First-principles data

MoRh (P2/m); PET-OMat-S (machine-learned potential); formation enthalpy: -0.2 eV atom⁻¹
scheelite SrWO4 (I41/a); HSE06; calculated direct gap E_g,dir: 6.010 eV
In3GaSeS3 (Pm), -3% biaxial (001) strain at constant perpendicular cell length; HSE06; calculated direct gap E_g,dir: 2.582 eV; energy difference ΔE with respect to the unstrained lattice: 7.087 meV per atom; mean in-plane stress (negative in compression): -1.608 GPa
CsNa2Bi (R-3m); PBEsol; lowest zone-centre optic mode frequency (negative when imaginary): 25.63 cm-1
V3Zn6Al2Ga (C2/m), under 8 GPa; PBEsol; density of states N(E) averaged over approximately E_F ± 0.4 eV: 0.371 states/eV per atom
Pb3GeSn2 (P3m1); HSE06; density of states N(E) averaged over approximately E_F ± 0.2 eV: 0.142 states/eV per atom; G_H: 17.95 GPa; isotropic Young's modulus in the Voigt–Reuss–Hill (VRH) scheme: 46.24 GPa; second-order elastic constant C11: 63.43 GPa; second-order elastic constant C12: 23.53 GPa; second-order elastic constant C13: 21.57 GPa
MgCd3S3Se (P3m1), +1.2% biaxial strain in the (0001) plane; PBEsol (remark: doubtful); low-frequency dielectric constant: 9
MgAg2SiS4 (I-42m); r²SCAN (remark: without LO-TO splitting); highest-frequency Γ mode without LO–TO splitting: 505 cm-1
InGa2NAs2 (Imm2); PET-MAD-S 1.6 (machine-learned potential); mean atomic volume: 20 A^3/atom
TiAg (P4/mmm); LDA; density of states N(E) averaged over approximately E_F ± 0.4 eV: 1.243 states/eV per atom; maximum phonon frequency at Γ (simulation cell): 261.8 cm-1
TiSn2Se6 (P-31m); HSE06+D3(BJ) (remark: without LO-TO splitting); highest-frequency Γ mode without LO–TO splitting: 285 cm-1
ZnIn2S2Se2 (C2); HSE06; formation enthalpy: -0.7 eV atom⁻¹
BaSI (Immm); PBEsol; calculated direct gap E_g,dir: 2.244 eV
TaWAu8 (Cmmm); PET-OMAD-S (machine-learned potential); G_H: 34.26 GPa; isotropic Young's modulus in the Voigt–Reuss–Hill (VRH) scheme: 96.75 GPa; Hill-averaged Poisson ratio: 0.412; longitudinal sound speed in the polycrystalline material: 3.442 km s⁻¹; polycrystalline transverse sound velocity: 1.333 km s⁻¹; Debye temperature derived from elastic moduli: 176.0 K
Na2LiAgBe4Sb4 (C2/m); HSE06 (remark: doubtful: it includes the strain energy of another functional's geometry); mixing energy relative to NaLiBe2Sb2 and NaAgBe2Sb2 in the P-3m1 structure: 3.295 meV per atom
NaTaN2 (R-3m), under 7.5 GPa; PBEsol; mean atomic volume: 11 A^3/atom
ScLu2AlO6 (C2/m), at the lattice parameters of ScIn2AlO6; HSE06; average distance from each atom to its closest neighbor: 1.964 Å; mean Lu-site bond distance (CN = 5): 2.237 Å
Sc3TlIn2Te6 (C2/m); BEEF-vdW; mixing energy relative to ScInTe2 and ScTlTe2 in the R-3m structure: 0.550 meV per atom
NbMoSi2 (P3m1); HSE12s; mean atomic volume: 15 A^3/atom
Sn2GeSi9 (P3m1); rev-vdW-DF2; density of states N(E) averaged over approximately E_F ± 0.4 eV: 0.132 states/eV per atom
Si4C3Ge (I-42m), uniaxial strain ε = +1.6% along [001]; r²SCAN; energy difference ΔE with respect to the unstrained lattice: 2.460 meV per atom; uniaxial stress (+ tensile, − compressive): 4.026 GPa
SrNaN (Cmcm); PBEsol; lowest zone-centre optic mode frequency (negative when imaginary): -109.0 cm-1
CsAsS2 (R-3m); MACE-MPA-0 (machine-learned potential); B_0: 42 GPa
PbCd2Se3 (P3m1); GLLB-SC; electron effective mass m*: 0.25 m₀
WO3 (Pbcm); HSE12; calculated VBM–CBM gap: 3.1 eV; vs experiment: WO3 (monoclinic I (γ-WO3), P21/c): band gap = 2.79 eV (powder, sheet-like crystals, mainly {002} facets)
InGa3Te3S (P3m1), under 0.5 GPa; r²SCAN+D3(BJ); unit cell dimension a: 4.013 Å; c-axis length: 16.58 Å; D_calc: 5.306 g/cm³; average distance from each atom to its closest neighbor: 2.561 Å; minimum distance from In to its nearest neighbors: 2.555 Å; distance from indium to the furthest atom in its first coordination sphere: 2.608 Å
Ag4SiGeSeS5 (Cm); r²SCAN; formation enthalpy: -0.4 eV atom⁻¹
Tl3VO4 (Imm2); PBEsol; mean atomic volume: 19 A^3/atom
ordered Mg0.75Zn0.25O (Pmmm), under 8 GPa; r²SCAN+rVV10; calculated VBM–CBM gap: 4.0 eV
CsKNaAu3Bi2 (R3m); LDA (VWN); electron effective mass m*: 0.14 m₀
BaHfIrAl (F-43m); HSE06; mean atomic volume: 20 A^3/atom
CaAu5 (F-43m), on the lattice of SrAu5; r²SCAN; average distance from each atom to its closest neighbor: 2.947 Å; mean Ca-site bond distance (CN = 16): 3.310 Å